Computed values

DFT (PBEsol) gives tetragonal MgAgCu2 (I-4m2, no. 119) a bulk modulus of 107 GPa.
DFT (PBEsol) gives the orthorhombic Sc3NiCu2(010) surface (Cmmm, no. 65) (20.2 Å film) a density of states within about 0.2 eV of the Fermi level of 0.797 states/eV per atom.
r2SCAN meta-GGA predicts that a substitutional Li impurity at the Cu site (Li_Cu) in orthorhombic SrCu2O3 (Cmmm, no. 65) (1 in 12) has a substitution energy of -2.06 eV.
r2SCAN meta-GGA gives a substitutional Sc impurity at the Ca site (Sc_Ca) in powellite (calcium molybdate) (1 in 8) a net spin moment of the cell of 1 μB and a largest spin moment on one atom of 0.229 μB.
r2SCAN+D3(BJ) predicts that tetragonal ordered Si0.25Ge0.75S2 (I-42m, no. 121) has a density of 3.196 g/cm³, a mean distance to the nearest neighbour of 2.194 Å, a lattice constant a of 4.867 Å, a lattice constant c of 22.04 Å, a mean distance from Ge to its 4 nearest neighbours of 2.233 Å and a mean distance from Si to its 4 nearest neighbours of 2.145 Å.
r2SCAN meta-GGA gives a substitutional Tl impurity at the Al site (Tl_Al) (site 2 of 2) in tetragonal ordered Sc3In0.25Al0.75 (P4/mmm, no. 123) (1 in 6) a substitution energy of 0.12 eV.
r2SCAN meta-GGA gives a neutral O vacancy (V_O) (site 2 of 3) in monoclinic Mn4SnO8 (C2/m, no. 12) (26-atom cell) (remark: not the ground state; doubtful: the cell, or its vacuum, may be too small for this result) a mean outward shift of the defect site's first shell of neighbours of -0.034 Å and a largest shift of a host atom of 0.963 Å.
DFT (PBEsol) predicts that a substitutional Ir impurity at the Ru site (Ir_Ru) in tetragonal Ca2RuNiGe2 (P-4m2, no. 115) (1 in 4) has a substitution energy of -0.28 eV.
SCAN+rVV10 gives a substitutional Ta impurity at the Te site (Ta_Te) in cubic Ba2MgTeO6 (Fm-3m, no. 225) (1 in 4) (remark: doubtful) a net spin moment of the cell of 0.330 μB and a largest spin moment on one atom of 0.026 μB.
PET-MAD-S 1.6 (machine-learned potential) gives the orthorhombic Ta5Pd(010) surface (Cmmm, no. 65) (20.2 Å film) a surface energy of 2.97 J/m2.
DFT (PBEsol) gives Ta2W4Ga5B3 (C2) a calculated band gap of 0.00 eV.
HISS+SOC predicts that monoclinic Cu2C2N2SeS (Pm, no. 6) has a calculated band gap of 3.74 eV.
HSE06 hybrid DFT predicts that a neutral Pd vacancy (V_Pd) (site 2 of 3) in orthorhombic La2Pd4InAl3 (C222, no. 21) (30-atom cell, from the pure elements) (remark: doubtful: it includes the strain energy of another functional's geometry) has a formation energy of 1.85 eV.
MACE-MPA-0+D3(BJ) (machine-learned potential) predicts that monoclinic Sr3Ca3Ga4P8 (C2, no. 5) has a volume of 23.0 Å³/atom.
optB86b-vdW predicts that Ta2Cu3Ga (P2/m) has a calculated band gap of 0.00 eV.
DFT (PBEsol) predicts that a substitutional O impurity at the N site (O_N) in tetragonal manganese(II) nitride (P4/mmm, no. 123) (1 in 16) has a substitution energy of -1.43 eV.